Simulation summary

Ti2Nb7O9 (space group P4/mmm)
functional: r2SCAN+U
density: 6.71 g/cm^3
energy relative to the most stable decomposition products: 48 meV per atom
electronic DOS g(E_F): 0.28 per eV per atom

rucklidgeite (PbBi2Te4)
functional: r2SCAN+rVV10
density: 7.78 g/cm^3
energy relative to the most stable decomposition products: -2 meV per atom
E_coh: 2.94 eV/atom
observed: density 7.92 g/cm³ (trigonal)